Computed values

C-site Si near the boundary between SiO2 and polar-face 4H-SiC, z = 0.4 Å on the 4H-SiC side of interface 2 (C-face (000-1) 4H-SiC against SiO2), bonded to 4 Si atoms / HSE06 (remark: one site in one model; one charge is only metastable; includes a wider rearrangement of the stack; not converged with the cell's size; this method missed its lab check) / ε(0/-2) − E_VBM, 4H-SiC 3.75 eV / EC − ε(0/-2) of 4H-SiC -0.61 eV / thermodynamic transition level ε(0/-2) relative to the valence band maximum of amorphous SiO2 6.10 eV / energy from the 0/-2 transition level up to the amorphous SiO2 CBM 1.38 eV